DFT results

AuSnBi (space group R-3m) by BEEF-vdW -> formation energy from the elements 0.0 eV per atom